DFT results

amorphous oxide with a metal composition of In:Ga:Zn = 1:2:1, O atom (bonded to 2 In, 1 Ga and 1 Zn; 3.15 Å from the defect) at interstitial H (charge +1; as a hydroxyl; nearest metals Ga at 2.4 Å, Ga at 2.8 Å, Ga at 2.8 Å, Zn at 2.8 Å and Ga at 2.9 Å)
functional: DFT (r2SCAN)
remark: not checked against measurements; a learned potential made the glass; includes a lasting rearrangement of the glass; without the cell's charged background, about 0.2 eV higher per unit of positive charge; with the core hole its sign may differ
ΔE_B(O 1s, initial state) with respect to the pristine-film O average: 0.21 eV
initial-state ΔBE(O 1s) vs. the same atom without the defect: 0.28 eV

HF adsorbed on Si-terminated PtSi(011) (axes b < a < c) precovered with 5.1 F per nm², 1.58 nm² cell
functional: r2SCAN+rVV10//rev-vdW-DF2
remark: the same calculation in rev-vdW-DF2 missed its lab check on clean surfaces
adsorption energy E_ads (negative = bound): -0.31 eV
change in adsorption energy relative to the clean surface (positive = weaker binding): -0.05 eV

Si nitride Si-N scission by H3PO4 (SiF3-N(SiH3)2 cluster, aqueous phase), 2 extra explicit H2O, [etchant] = 1 M, associative pathway
functional: PBE0-D3(BJ)/SMD//B3LYP-D4
remark: this method missed its lab check
G(reactant complex) − G(separated reactants) at 25 °C: 26.7 kJ mol⁻¹
ΔG_TS1 relative to the sum of the isolated reactants (Si–O bond making, T = 25 °C): 42.9 kJ mol⁻¹
free-energy difference at 25 °C (first intermediate, an adduct, minus separated reactants): 25.6 kJ mol⁻¹
G_rel of intermediate 2 (adduct, 25 °C, reference: reactants at infinite separation): 22.7 kJ mol⁻¹
ΔG(separated reactants → TS3) at 25 °C with 2 H transfers in TS3: 28.1 kJ mol⁻¹
Gibbs energy of the third reaction intermediate (adduct) minus the summed Gibbs energies of the individual reactants at 25 °C: 14.0 kJ mol⁻¹

Cl2 adsorbed on GaN(0001) with NH2 on 3/4 of the top Ga atoms and NH3 on the remaining 1/4, non-dissociative adsorption, θ = 0.95 nm⁻²
functional: HSE06-D3//r2SCAN+rVV10
remark: not checked against measurements; the slab has an unscreened polarization field
adsorption energy (negative if bound): -0.46 eV

SiHI2(ads) on (Co,Si)-terminated CoSi(100) with CH2CHCH2(ads) already present at 3.4 nm⁻², 1.17 nm² of surface per periodic cell
functional: rev-vdW-DF2
remark: the layer rearranges into a higher form than its reference, and a lower one may exist
d(I_ads–Co_surf), shortest: 2.61 Å
d(I_ads–Si_surf), shortest: 3.06 Å
d(Si_ads–Co_surf), shortest: 2.20 Å
minimum Si(ads)-Si(surf) bond distance: 2.89 Å
longest I-Si bond length in the adsorbate: 2.77 Å
internal Si-H bond length of the adsorbate: 1.49 Å

a 6-layer stack of BN in Ab Bc Ab Bc Ca Bc stacking, sites lettered from the bottom, anions in capitals
functional: DFT-LDA
remark: not checked against measurements
change in average atomic-site electrostatic potential from layer 1 to layer 2 (numbered from the bottom up): 157.6 mV
change in average atomic-site electrostatic potential from layer 2 to layer 3 (numbered from the bottom up): -136.8 mV
change in average atomic-site electrostatic potential from layer 3 to layer 4 (numbered from the bottom up): 142.6 mV
change in average atomic-site electrostatic potential from layer 4 to layer 5 (numbered from the bottom up): 141.7 mV
change in average atomic-site electrostatic potential from layer 5 to layer 6 (numbered from the bottom up): -157.6 mV

Ga dopant at the fcc-Cu Σ17[001](410) STGB, Cu substitutional site, 2.2 Å off the boundary plane, 1 solute/0.79 nm²
functional: DFT (r2SCAN)
remark: this method missed its lab check
solute segregation energy, referenced to a substitutional site in bulk Cu (negative values favour segregation): -0.06 eV

α-cristobalite SiO2(101) surface with 4.9 single silanol groups per nm², band of the bend of OH bonded to Si (the lower in wavenumber of 2 such; one mode per cell) at the reacting site after the step O-H* + SiMe3(NC4H8) → O-SiMe2(NC4H8)* + CH4, cell covering 1.6 square nanometres
functional: r2SCAN+rVV10
remark: such values missed their lab check in r2SCAN+rVV10; the product may have lower forms
harmonic vibrational frequency: 1050 cm-1
harmonic wavenumber ν̃ of the deuterated analogue (D instead of H): 798 cm-1

amorphous gallium zinc oxide with an atomic Ga:Zn ratio of 1:5, O atom (bonded to 1 Ga and 3 Zn at 1.87 to 2.04 Å), non-defective cell, melt-quench realization 7
functional: LAK on r2SCAN geometries
remark: such values missed their lab check; a learned potential made the glass; the sign means little, as η is near 1
nuclear quadrupole coupling constant C_Q of ¹⁷O: -1.57 MHz

reaction in water of the OH⁻ anion with the silicon nitride model compound Si(NH2)3-NH2 to break the Si–N bond, 2 extra explicit H2O, [etchant] = 1 M, associative pathway
functional: B3LYP-D4/C-PCM
remark: this method missed its lab check; ωB97M-V's Si-N barriers are far below those from measured etch rates
rise in G at 25 °C evaluated between the same two points as the ωB97M-V barrier: 82.2 kJ mol⁻¹

a Ge dangling bond (backed by three Ge) with added Cl near the interface of HfO2 on Ge(001), 0.4 Å into the Ge from interface 1, the upper (001) face of Ge against HfO2
functional: DFT (r2SCAN)
remark: one site in one model; one charge is only metastable; a lower structure may be missing; the passivant also bonds to other atoms; the same calculation in HSE06 missed its lab check
E(+2/0) − E_V, with E_V of Ge: -0.80 eV

trigonal Pt2Al3 (P-3m1), substrate-free layer, 0.8 nm thick, parallel to the (10-10) plane, 7-atomic-layer slab with two Al-terminated surfaces
functional: RPBE on rescaled r2SCAN geometries
remark: not checked against measurements
formation energy per atom relative to the bulk compound at 0 K (chemical potential of excess atoms taken from aluminum metal): 0.293 eV per atom
surface energy per nominal area at 0 K (excess atoms referenced to Al metal): 1.15 J/m^2